First-principles data

compound & symmetry & case & method & remark & largest atomic spin magnetic moment [Bohr magnetons] \\
\hline
BaSrMn2O6 & P-6m2 & moments aligned ferromagnetically & GGA-PBE & - & 2.724 \\
CaFe2Si4O12 & C2 & - & HSE03 & not the ground state; doubtful: differences from other cells or methods may come from unequal k-meshes, smearings or other settings & 4.087 \\
MgCo5F12 & Cmmm & - & PBE+U & - & 2.790 \\
Ca2YCr3O8 & P4/mmm & - & PBE+U & - & 2.840 \\